Calculated properties

ordered Sc0.625Al0.375N [P2/m] by MACE-MPA-0 (machine-learned potential) => ΔE relative to the Pm ordered structure (33% unlike pairs) -1.751 meV per atom
ordered GeS0.25Se0.25Te0.5 [Cm] by r2SCANh (remark: doubtful: it includes the strain energy of another functional's geometry) => ΔE relative to the Pm ordered structure (33% unlike pairs) 1.636 meV per atom